Computed values

Crystal	Symmetry	System	Functional	Remark	Result
Ti5Co6Ni2Cu2In5	I-4m2	-	DFT (PBEsol)	-	bulk modulus 164 GPa
intermetallic CaCr6Sn	I4/mmm	-	DFT (r2SCAN)	-	formation enthalpy 0.02 eV/atom
Cu2ZnMn(AsO4)2	P-1	-	r2SCAN+U	-	rigidity modulus 24 GPa; modulus of elasticity in tension 66 GPa
lithium strontium phosphide LiSrP	Pnma	-	DFT (r2SCAN)	-	cell volume per atom 21.7 Å3/atom
NbSbS3	Pnma	-	hybrid DFT (HSE06)	-	computed band-gap energy 0.00 eV
barium strontium molybdenum selenide BaSr2MoSe6	I4/mcm	-	DFT (r2SCAN)	-	cell volume per atom 29.5 Å3/atom
copper zinc oxide Cu2ZnO4	I41/a	-	DFT (r2SCAN)	-	ρ 6.30 g/cm³; decomposition energy (negative if stable) 71 meV per atom; energy of cohesion 3.81 eV/atom
barium antimonide Ba5Sb4	Cmce	-	G0W0 from r2SCAN (with r2SCAN's spin-orbit coupling added)	-	computed direct QP gap (G₀W₀+SOC) 1.24 eV; computed G0W0+SOC direct–fundamental gap difference 0.32 eV
AsTeF	P21	-	r2SCAN+rVV10	-	computed band-gap energy 0.42 eV
sulfur(01-12) surface	R-3	-	r2SCAN+D4	-	surface energy σ 0.13 J/m²
intermetallic FeCoGa2	P4/mmm	-	DFT (r2SCAN)	-	formation enthalpy -0.10 eV/atom
Co2NiPt	Ama2	-	DFT (r2SCAN)	-	cell volume per atom 12.0 Å3/atom
Mo2O3	Fddd	-	r2SCAN+U	-	ρ 6.15 g/cm³; decomposition energy (negative if stable) 102 meV per atom
cobalt indium oxide CoInO3	P31c	no spin	r2SCAN+U	-	computed band-gap energy 2.52 eV
Mg9Au10Sc9Si8S36	P1	no spin	r2SCAN+rVV10	-	ρ 4.52 g/cm³; energy of cohesion 4.62 eV/atom; electronic density of states at the Fermi level N(EF) 0.065 per eV per atom
Nd2PdGeRu2O12	P312	-	r2SCAN+rVV10	4f moments left out	net magnetic moment μ 0.00 μB/atom